First-principles data

aqueous hydrolysis of the Si-N bond of SiF3-N(SiH3)2 (Si3N4 cluster model) assisted by F⁻, 3 further explicit waters, etchant at 1 mol/L, an alternative to the lowest path found, associative path; r2SCAN-D4/SMD//B3LYP-D4 (remark: this method missed its lab check; ωB97M-V's Si-N barriers are far below those from measured etch rates); Gibbs energy barrier at 25 °C (largest rise from the reactants or any minimum reached first): 70.5 kJ/mol
aqueous cleavage of the B-O bond of [B(OH)2(OOH)-OH]⁻ by H2O2 (keeping its O-O bond), 3 further explicit waters, etchant at 1 mol/L, an alternative to the lowest path found, dissociative path; DLPNO-CCSD(T)/CBS//B3LYP-D4 plus ωB97M-V/SMD solvation (remark: this method missed its lab check); Gibbs energy barrier at 25 °C (largest rise from the reactants or any minimum reached first): 76.9 kJ/mol
Si–O bond cleavage in Si(OH)3-OHf(OH)3 (hafnium silicate cluster model) by HF in aqueous solution, 3 further explicit waters, etchant at 1 mol/L, an alternative to the lowest path found, associative path; PBE0-D3(BJ)/SMD//B3LYP-D4 (remark: this method missed its lab check; the metal has fewer neighbors than in many solids, so may react far more easily than its film; the metal may hold too few waters; forms with a further bridge, which can be much lower, were left out); Gibbs energy barrier at 25 °C (largest rise from the reactants or any minimum reached first): 70.5 kJ/mol
aqueous cleavage of the Si-O bond of SiF-O at a corner of the cage Si4O6, whose other corners bear H (a cluster model of SiO2) by HF2⁻, 3 further explicit waters, etchant at 1 mol/L, an alternative to the lowest path found, associative path; ωB97M-V/SMD//B3LYP-D4 (remark: this method missed its lab check); Gibbs energy barrier at 25 °C (largest rise from the reactants or any minimum reached first): 33.2 kJ/mol
neutral hydrolysis of the Ge–H bond of SiGe in aqueous media (cluster model: Ge(SiH3)2(OH)–H), 3 further explicit waters, in pure water, direct path with no adduct; LC-ωPBE-D3(BJ)/SMD//B3LYP-D4 (remark: this method missed its lab check; ωB97M-V's barriers for Ge and SiGe are far above those from measured etch rates); Gibbs energy barrier at 25 °C (largest rise from the reactants or any minimum reached first): 165.8 kJ/mol; log10 of the Eyring rate per bond in s⁻¹ (25 °C, in pure water): -16.3
the aqueous cleavage of the Si-N bond of Si(NH2)3-NHSiH3 (a cluster model of silicon nitride) by HF with HCl, 3 further explicit waters, etchant at 1 mol/L, its parts already together, an alternative to the lowest path found, associative path; r2SCAN-D4/SMD//B3LYP-D4 (remark: this method missed its lab check; ωB97M-V's Si-N barriers are far below those from measured etch rates); Gibbs energy barrier at 25 °C (largest rise from the reactants or any minimum reached first): 54.3 kJ/mol
acid hydrolysis of the Si–O bond in the low-k organosilicate cluster model Si(CH3)3-OSiH3 by aqueous H3O⁺, 3 further explicit waters, etchant at 1 mol/L, an alternative to the lowest path found, associative path; PBE0-D3(BJ)/SMD//B3LYP-D4 (remark: this method missed its lab check; probably too high, as the hydronium must stay beside the bond); Gibbs energy barrier at 25 °C (largest rise from the reactants or any minimum reached first): 105.6 kJ/mol
Si–N bond-breaking reaction between OH⁻ and a cluster mimicking silicon nitride (Si(NH2)F2-NHSiH3) under aqueous conditions, 3 further explicit waters, etchant at 1 mol/L, an alternative to the lowest path found, associative path; ωB97M-V/C-PCM//B3LYP-D4 (remark: this method missed its lab check; ωB97M-V's Si-N barriers are far below those from measured etch rates); Gibbs energy barrier at 25 °C (largest rise from the reactants or any minimum reached first): 53.1 kJ/mol